First-principles data

When MoOCl4 adsorbed on a full inhibitor layer of bis(dimethylamino)dimethylsilane (bound by SiMe2(NMe2)2 + H* → SiC4H12N* + C2H7N; 1.8 per nm²) on a-Al2O3 slab with 7.2 surface OH per nm² (slab cell with a surface area of 1.11 nm²) is calculated with transition-state theory on r²SCAN+rVV10 (remark: not checked against measurements; one patch of a glass that a learned potential made; the slab has a lower form; with estimated vibrations), the Arrhenius activation energy of molecular desorption (400 °C) is 0.59 eV, the log10 of the prefactor of molecular desorption in s⁻¹ (400 °C) is 16.6, the log10 of the rate constant of molecular desorption in s⁻¹ (250 °C) is 10.8, the log10 of the rate constant of molecular desorption in s⁻¹ (400 °C) is 12.1 and the log10 of the rate constant of molecular desorption in s⁻¹ (550 °C) is 12.9.

We ran a collision-limit estimate on r²SCAN-D4//PBE0-D3(BJ) on the gas-phase reaction GeMe2(NH2)2 → GeMe2(NH2) + NH2 (remark: not checked against measurements) and found that its log10 of an upper bound on the high-pressure rate constant in s⁻¹ (200 °C) is -18.7, its log10 of an upper bound on the high-pressure rate constant in s⁻¹ (300 °C) is -12.2 and its log10 of an upper bound on the high-pressure rate constant in s⁻¹ (400 °C) is -7.6.

We ran transition-state theory with Eckart tunneling on CCSD(T)//ωB97X-D3(BJ) on the abstraction reaction MoF6 + CH3 → MoF5 + CH3F in the gas phase (remark: not checked against measurements; its basis overbinds saddles with such heavy atoms, so the barrier is probably too low) and found that its log10 of the rate constant in cm³ molecule⁻¹ s⁻¹ (100 °C, high-pressure limit) is -19.7, its log10 of the rate constant in cm³ molecule⁻¹ s⁻¹ (200 °C, high-pressure limit) is -17.9, its log10 of the rate constant in cm³ molecule⁻¹ s⁻¹ (300 °C, high-pressure limit) is -16.8 and its log10 of the rate constant in cm³ molecule⁻¹ s⁻¹ (400 °C, high-pressure limit) is -15.9.

When H interstitial near the amorphous Al2O3/amorphous InGa3Zn2O8 interface (1.9 Å from interface 1 in a-Al2O3, bonded to 1 O for q = +1 and to 1 Ga for q = -1) is calculated with HSE06 (remark: one site in one model; the H stays a proton, with its electrons on the stack's own atoms; its depth differs with its charge; this method missed its lab check), the effective correlation energy U (charge 0) is -0.73 eV.

We ran r²SCAN with HSE06 band edges on Sn on Si's site in β-MoSi2 in P6222 (with the pure elements as reservoirs) (remark: an unsure finite-size correction; not checked against measurements) and found that its formation energy with Fermi level in mid gap is 2.21 eV and its most stable charge with Fermi level in mid gap is 0.00 e.

We ran r²SCAN on antimony at the nitrogen position (Sb_{N}) in β-Si3N4 (charge -2, on the N site with 3 Si at 1.73 to 1.74 Å, atom: N with 2 Si at 1.65 to 1.66 Å, 2.7 Å from the defect) and found that its Bader charge of N (ground state) is -2.20 e and its change in the Bader charge of N (from the perfect crystal) is 0.11 e.

When gaseous Mo(NtBu)2Me2 (name: bis(tert-butylimido)dimethylmolybdenum) is calculated with ωB97X-D3(BJ), the Hirshfeld charge on the Mo atom is 0.73 e, the Hirshfeld charge on each tert-butylimido ligand is -0.20 e and the Hirshfeld charge on each methyl ligand is -0.16 e.

When a single Al atom on free-standing graphene with a three-atom vacancy (where the adatom comes to rest) is calculated with r²SCAN+rVV10, the Bader charge of Al is 2.34 e, the Hirshfeld moment of Al is 0.03 μB, the net spin moment is 1 μB and the shortest Al-C distance is 1.87 Å.

When the exchange reaction MoO2I2(g) + SiH3N(CH3)2(g) → MoO2(N(CH3)2)I(g) + SiH3I(g) is calculated with transition-state theory with Eckart tunneling on PW6B95-D3(BJ)//ωB97X-D3(BJ) (remark: not checked against measurements), the log10 of the rate constant in cm³ molecule⁻¹ s⁻¹ (100 °C, high-pressure limit) is -21.7, the log10 of the rate constant in cm³ molecule⁻¹ s⁻¹ (200 °C, high-pressure limit) is -20.5, the log10 of the rate constant in cm³ molecule⁻¹ s⁻¹ (300 °C, high-pressure limit) is -19.7 and the log10 of the rate constant in cm³ molecule⁻¹ s⁻¹ (400 °C, high-pressure limit) is -19.2.

We ran r²SCAN+rVV10 on rev-vdW-DF2 geometries on 1H-NbS2 monolayer, free-standing, with one top-side S point vacancy and one Al atom (remark: not checked against measurements; noisy, as this method makes the sheet falsely magnetic) and found that its barrier to pass through the sheet from where it lands (from above) is 2.36 eV and its barrier to pass through the sheet from where it lands (from below) is 1.97 eV.

We ran ωB97X-D3(BJ) on gaseous MgCl(OMe) (name: chloro(methoxo)magnesium) and found that its zero-point energy is 1.165 eV, its lowest harmonic wavenumber is 68 cm-1 and its highest harmonic wavenumber is 3053 cm-1.

We ran HSE06 ΔSCF on r²SCAN geometries on an O atom (neighbours Zn at 1.87 Å (which has 3 O), Zn at 2.06 Å (5 O), In at 2.09 Å (5 O), Zn at 2.13 Å (5 O); 2.45 Å from the defect) at an O vacancy (charge +2; the missing O was bonded to 1 In and 3 Zn; nearest metals Zn at 2.0 Å, Zn at 2.3 Å, In at 2.6 Å, Zn at 2.7 Å and Zn at 3.3 Å) in amorphous In-Zn-O with In:Zn = 1:3 (remark: not checked against measurements; a learned potential made the glass; without the cell's charged background, about 0.2 eV higher per unit of positive charge) and found that its core-level O 1s binding-energy shift (relative to its element's mean in the defect-free film) is 0.17 eV.